* InGaAsSb [P2221]: PBEsol calculated bandgap 0.00 eV